optB88-vdW gives LaCoAl₅ [P4/mmm, #123] (remark: without LO-TO splitting) a top optical phonon of 369 cm-1.

GGA-PBEsol gives PbPtO₄ [I4₁md, #109] a volume of 12.4 Å³/atom.